First-principles data

Within DFT (LDA), AcHO2 (100) [No. 11] (film 8.7 angstroms in thickness) (remark: doubtful: it includes the strain energy of another functional's geometry) is found to have a surface energy γ of 0.63 J/m^2.
Within DFT (LDA), the (010) surface of Ba3NF3 [P21/m] (8.0 Å film) (remark: doubtful: it includes the strain energy of another functional's geometry) is found to have a surface energy γ of 0.78 J/m^2.
Within DFT (LDA), the (001) surface of NiSeS [P213] (5.7 Å film) (remark: doubtful: it includes the strain energy of another functional's geometry) is found to have a surface energy γ of 0.69 J/m^2.
Within DFT (LDA), the (100) surface of Ca2Al3 [Fdd2] (7.6 Å film) (remark: doubtful: it includes the strain energy of another functional's geometry) is found to have a surface energy γ of 0.94 J/m^2.
Y2Se2Te (100) [No. 71] (film 8.4 angstroms in thickness) was studied in SCAN+rVV10 (remark: doubtful: it includes the strain energy of another functional's geometry), where its surface energy γ equals 0.91 J/m^2.
zinc(II) oxide (100) [No. 61] (film 8.2 angstroms in thickness) was studied in r2SCAN+D4, where its surface energy γ equals 0.85 J/m^2.
RuRhZnSn (110) [No. 216] (film 4.4 angstroms in thickness) was studied in DFT (r2SCAN), where its surface energy γ equals 1.74 J/m^2.
Within r2SCAN+SOC, Hf2ZrN (100) [No. 65] (film 7.2 angstroms in thickness) is found to have a surface energy γ of 1.91 J/m^2.
RuPt2Al4 (0001) [No. 166] (film 13.7 angstroms in thickness) was studied in HSE12s+SOC (remark: doubtful: it includes the strain energy of another functional's geometry), where its surface energy γ equals 1.67 J/m^2.
Hf3NbCN2 (010) [No. 44] (film 11.3 angstroms in thickness) was studied in hybrid DFT (HSE06) (remark: doubtful: it includes the strain energy of another functional's geometry), where its surface energy γ equals 1.55 J/m^2.
The (110) surface of Ca2MgAu [P4/mmm] (7.6 Å film) was studied in sX-LDA (remark: doubtful: it includes the strain energy of another functional's geometry), where its surface energy γ equals 0.63 J/m^2.
Within MACE-MPA-0+D3(BJ) (machine-learned potential), Cs5CuSb2 (11-20) [No. 166] (film 9.5 angstroms in thickness) is found to have a surface energy γ of 0.33 J/m^2.